Calculated properties

| crystal | symmetry | case | method | result |
|---|---|---|---|---|
| GeMoO4 | #13 | (10-1) surface plane | DFT-r2SCAN | surface energy γ 0.7 J/m^2 |
| GeV2Se5 | R-3m | - | r2SCAN+rVV10 | formation energy -0.6 eV/atom |